Zn6Hg2S6TeSe (Pm) by revM06 (remark: doubtful: it includes the strain energy of another functional's geometry) → energy of mixing from HgZn3S3Te and HgZn3S3Se in the R3m structure 0.223 meV/atom